Formula & Symmetry & Case & Method & Remark & Result \\
\hline
diamond-cubic Ge & - & (S(Ge)–C(Ge)) defect complex, μ_tot(q = +1) = 1 μB, μ_tot(q = 0) = 0 μB & HISS + one-dimensional multiphonon theory with HSE06 coupling & from an extrapolated curve; such values missed their lab check badly, and real capture can be far faster & direct NMP hole capture cross section, 300 K, charge state 0 4e-17 cm² \\
4H-SiC & - & (Hᵢ–O(C)) defect complex, cubic-like C lattice site (k), N↑ − N↓ = 1 at charge 0 and 0 at charge -1 (moments in μB), local-minimum but not lowest-energy structure at charge 0 & HSE06 + one-dimensional multiphonon theory & one vibration describes it poorly; such values missed their lab check badly, and real capture can be far faster & direct NMP electron capture cross section, 300 K, charge state 0 6.7e-18 cm²; direct NMP electron capture cross section, 150 K, charge state 0 1.2e-21 cm²; direct NMP electron capture cross section, 450 K, charge state 0 1.3e-16 cm²; electron capture coefficient C_n at room temperature by direct multiphonon capture, initial charge state 0 1.3e-10 cm³/s; E_σ for electron capture near 300 K, initial charge state q = 0 0.23 eV \\
diamond cubic Si & Fd3̄m, no. 227 & (Cᵢ–Al(Si)) defect complex, net magnetization 1 μB (q = 0), 0 μB (q = -1), metastable geometry for q = 0 & HISS + one-dimensional multiphonon theory with HSE06 coupling & other routes probably dominate; such values missed their lab check badly, and real capture can be far faster & direct NMP electron capture cross section, 300 K, charge state 0 3.8e-18 cm² \\
ordered Hf₀.₅Zr₀.₅O₂ & Pc, no. 7 & C(O) defect, 2Hf+2Zr-coordinated O site (mean 2.19 Å), net spin polarization 1 μB in the +5 charge state and 0 μB in the +4 charge state & r2SCAN + one-dimensional multiphonon theory with HSE06 coupling & it has rearranged away from the named sites; one charge is never the lowest (negative U); an unsure charge correction; a lower structure may be missing; other routes probably dominate; such values missed their lab check badly, and real capture can be far faster & direct NMP electron capture cross section, 300 K, charge state +5 8.4e-22 cm² \\
monoclinic HfO₂ & - & (Hᵢ–V(O)) defect complex, oxygen site having 3 hafnium neighbours, mean distance 2.08 Å, excess of spin-up over spin-down worth 1 μB at charge 0 and 0 μB at charge -1, charge -1 relaxed to a metastable form & r2SCAN + one-dimensional multiphonon theory with HSE06 coupling & one charge is never the lowest (negative U); one vibration describes it poorly; from an extrapolated curve; other routes probably dominate; such values missed their lab check badly, and real capture can be far faster & direct NMP electron capture cross section, 300 K, charge state 0 9.3e-20 cm² \\
zinc-blende SiGe & F-43m & C on Si's site next to interstitial H, an ordered alloy, net spin 1 μB at charge 0 and 0 μB at charge -1, in a metastable form at charge -1 & r2SCAN + one-dimensional multiphonon theory with HSE06 coupling & the same atoms are lower as another defect; such values missed their lab check badly, and real capture can be far faster & direct NMP electron capture cross section, 300 K, charge state 0 3e-14 cm² \\
monoclinic ZrO₂ & P2₁/c, no. 14 & Sn(Zr) defect, μ_tot(q = -1) = 1 μB, μ_tot(q = -2) = 0 μB & HISS + one-dimensional multiphonon theory with HSE06 coupling & one charge is never the lowest (negative U); from an extrapolated curve; such values missed their lab check badly, and real capture can be far faster & direct NMP electron capture cross section, 300 K, charge state -1 5.3e-16 cm² \\
wurtzite ZnO & P6₃mc, no. 186 & (V(Zn)–F(O)) defect complex, μ_tot(q = +1) = 2 μB, μ_tot(q = 0) = 1 μB & HSE06 + one-dimensional multiphonon theory & the carrier changes its orbital on the way; such values missed their lab check badly, and real capture can be far faster & direct NMP hole capture cross section, 300 K, charge state 0 7e-15 cm²; direct NMP hole capture cross section, 150 K, charge state 0 1e-14 cm²; direct NMP hole capture cross section, 450 K, charge state 0 5.6e-15 cm²; direct multiphonon hole capture coefficient at room temperature for the defect in charge state 0 6.2e-08 cm³/s; apparent activation energy E_σ for hole capture at charge 0, from the cross-section near 300 K -0.01 eV \\